Calculated properties

Q: What does HISS give for an O vacancy near the interface of amorphous Al2O3 on amorphous InGaZn4O7 (1.9 Å into the amorphous Al2O3 from interface 1, at a site bonded to 4 Al) (remark: one site in one model; one charge is only metastable; not converged with the cell's size; a lower structure may be missing; the same calculation in HSE06 missed its lab check)?
A: The transition level above valence band of amorphous InGaZn4O7 (+2/0) is 4.76 eV.